Calculated properties

The band of the torsion of OH bonded to Si (one mode per cell) at the reacting site after the step Hf-O-H* + SiMe3(NMe2) → Hf-O-SiMe3* + HNMe2 (earlier: HfCl4 binds at O-H and loses Cl as HCl, then H2O replaces the grafted group's Cl with OH, releasing HCl (three times)) on α-cristobalite SiO₂(101) surface with 4.9 single silanol groups per nm² (cell area 1.6 nm²) was studied in rev-vdW-DF2 (remark: not checked against measurements; another conformer than in r2SCAN+rVV10; the product may have lower forms), where its IR intensity per cell with the field normal to the surface equals 6.5 km/mol.